First-principles data

θ-aluminium oxide, pair made of a missing aluminum atom and a nitrogen substitutional on oxygen (v_Al–N_O), charge -2, spin 1, on the Al site with 4 O at a mean 1.77 Å and the O site with 3 Al at a mean 1.83 Å, about Cs symmetry, nucleus: N with 2 Al at 1.93 Å, part of the defect and with the most spin by DFT-HSE06 → spin-up minus spin-down p occupation in the atom's PAW sphere 1.139 electrons
Hf0.5Zr0.5O2 + 6.25 at.% Lu (cation basis), orthorhombic Pbca, antipolar, with 1.56% of O sites empty to balance the dopant charge, in-plane lattice fixed to the polar phase's (111) plane at 0% biaxial strain, most stable orientation of this phase, one Hf15Zr15Lu2O63 special quasirandom structure by HSE06 on r²SCAN+rVV10 geometries (remark: not checked against measurements) → calculated energy band gap (counting any defect levels) 5.06 eV
nitrogen substituting for oxygen near the interface of amorphous HfO2 on amorphous In3GaZn2O8, d_int = 0.5 Å (in a-In3GaZn2O8, from interface #1) by TASK (remark: one site in one model; one charge is only metastable; the glass itself may hold the carrier; the same calculation in HSE06 missed its lab check) → thermodynamic charge-state transition energy (+1/0) measured from the valence band top of amorphous In3GaZn2O8 -0.02 eV
AlN(0001), with three F for every four top Al atoms, C atom (bonded to 3 H and N; C-N 1.51 Å) of intact adsorbed SiMe3(NMe2), coverage 1.00 per nm² by PBEsol ΔSCF on r²SCAN+rVV10 geometries (remark: its lab check passed, but had no case like this; the slab has an unscreened polarization field; the slab's own field lowers the top's lines by roughly 0.55 eV against the substrate's; a bond of the surface opens) → C 1s binding energy (referenced to the vacuum level of the adsorbate-free surface, calibrated to one measured line) 291.52 eV
C_3≡P configuration, P substituting for the dangling-bond Si, near the Al2O3/4H-SiC(0001) interface, 4H-SiC(0001) Si-face/Al2O3, interface no. 1, 0.9 Å on the semiconductor side by TASK (remark: one site in one model; one charge is only metastable; the same calculation in HSE06 missed its lab check) → Fermi level above the 4H-SiC VBM at which charge states +2 and +1 have equal formation energy -0.34 eV, Fermi level above the 4H-SiC VBM at which charge states 0 and -1 have equal formation energy 3.76 eV, Fermi level above the 4H-SiC VBM at which charge states 0 and -2 have equal formation energy 3.48 eV, Fermi level above the 4H-SiC VBM at which charge states -1 and -2 have equal formation energy 3.19 eV
cubic yttrium(III) oxide (Ia-3), pair made of an interstitial hydrogen atom and a calcium substitutional on yttrium (H_i–Ca_Y), charge -1, spin 1/2, on the Y site with 6 O at a mean 2.28 Å, about C1 symmetry, nucleus: H with 1 O at 2.09 Å and 4 Y at 2.32 to 2.58 Å, part of the defect and with the most spin by DFT-HSE06 (remark: this charge is never the stable one) → ¹H isotropic hyperfine coupling constant 1047 MHz, ¹H anisotropic hyperfine constant b (A∥ = a + 2b) -1.72 MHz, Voronoi atomic spin population ρ 0.579 electrons, s-projected spin magnetization within the atom's PAW sphere 0.279 electrons
rutile (titanium(IV) oxide), iron substitutional on titanium (Fe_Ti), spin-polarized, total moment 4 μB at charge state +2 and 3 μB at charge state +1 by DD-r²SCAN (remark: one charge is never the lowest (negative U); the spin is unsure; depends on the cell's size; such barriers missed their lab check, and real ones can be far lower) → height of the crossing point above the initial-state minimum in the configuration coordinate diagram, electron capture at q = +2 1.13 eV
ZrSiO4 (I41/amd), Al on Si's site next to a vacancy of O, charge +2, spin 1/2, about C1 symmetry, nucleus: Zr with 8 O at 2.10 to 2.28 Å, 2.24 Å from the atom with the most spin by PBEsol on HSE06 geometries (remark: the isotropic part is numerically unsure by about 3 MHz; the isotropic part lacks core polarization) → ⁹¹Zr isotropic hyperfine coupling constant 9.57 MHz
amorphous InGaZnO4 surface with 6.9 OH groups per nm², band of the antisymmetric C-H stretch of CH2 bonded to C and N (2 modes per cell) at the reacting site before the step O-H* + O-SiH2(NEt2)* → (O)2SiH2* + HNEt2 (earlier: SiH2(NEt2)2 binds at O-H and loses NEt2 as HNEt2), in-plane cell area of 1.2 nm² by DFT-PBEsol (remark: not checked against measurements; one small patch, and a learned potential made the glass) → out-of-plane IR intensity per cell 5.4 km/mol
Rh(111) (clean surface), ordered monolayer of the sulfonic acid C8H18O3S (R-SO3H → RSO3* + ½ H2, R = octyl), 4.6 × 10¹⁴ molecules/cm², 2 per cell by rev-vdW-DF2 (remark: this kind of calculation missed its lab check; such tilts were far too large) → average angle between the molecular tails and the surface normal 37 degrees
amorphous Ga2O3, O atom (bonded to 4 Ga at 1.84 to 2.10 Å), quenched sample no. 6, free of defects by DFT-r2SCAN (remark: such values missed their lab check; a learned potential made the glass) → ¹⁷O quadrupolar coupling constant C_Q -2.91 MHz, EFG asymmetry parameter η 0.66
a single Hf adatom at an A step (with a square microfacet) of Hf(0001) by transition-state theory on PBEsol (remark: the same calculation in r2SCAN+rVV10 missed its lab check on barriers; the search for paths was incomplete; the prefactor is assumed, and may be tenfold off) → push-out rate per path for descending the step at 25 °C 99 s⁻¹, push-out rate per path for descending the step at 100 °C 10000 s⁻¹, push-out rate per path for descending the step at 250 °C 2e+06 s⁻¹, push-out rate per path for descending the step at 400 °C 3.7e+07 s⁻¹
cubic copper (Fm-3m), solute Pt on the (100) surface, (9 -1 1) vicinal slab, no reconstruction, steps ∥ [011], terraces 11.4 Å across, 1 Pt/7.6 Å of step, Pt-for-Cu substitution in the surface layer at the step foot by DFT-PBEsol → height relative to the unrelaxed step edge -1.66 Å, lateral distance from the unrelaxed step edge (positive towards the lower terrace) 1.34 Å, nearest Pt–Cu separation 2.52 Å
amorphous In-Ga oxide (In:Ga = 1:5), In atom (bonded to 5 O; to 4 O without the defect; 3.05 Å from the defect) at an O vacancy (charge +2; the missing O was bonded to 1 In and 2 Ga; nearest metals Ga at 2.4 Å, Ga at 2.6 Å, In at 2.6 Å, In at 3.0 Å and Ga at 3.1 Å) by HSE06 on r²SCAN geometries (remark: such values missed their lab check, which had only other elements; a learned potential made the glass; includes a lasting rearrangement of the glass) → C_Q(¹¹⁵In) -322 MHz
product complex of the gas-phase ligand exchange Sc(N(CH3)2)3 + Si2H6 → ScH(N(CH3)2)2 + CH3N(CH3)SiH2SiH3, calculated as a singlet by r²SCAN-D4//ωB97X-D3(BJ) (remark: not checked against measurements) → enthalpy change from the free reactants at 298 K -53.1 kJ/mol
F segregated to the coincidence interface between Ru(0001) and Si-terminated 3C-SiC(111), area per solute 0.76 nm², supercell with 4:3 surface cells, rotation angle 30°, in-plane strains in SiC of 1.4% and 1.4% by DFT-r2SCAN (remark: not checked against measurements; an idealized interface, with no sites tried inside the SiC) → free-surface segregation energy of a solute from a substitutional site in bulk Ru to the Ru fracture surface (negative if bound) -5.04 eV